First-principles data

* MgRhCu2 (space group I4/mmm, no. 139): HSE06 D(E) averaged from about 0.2 eV below to about 0.2 eV above E_F 0.379 states/eV per atom, ⟨v_F⟩ 6.373 10⁵ m/s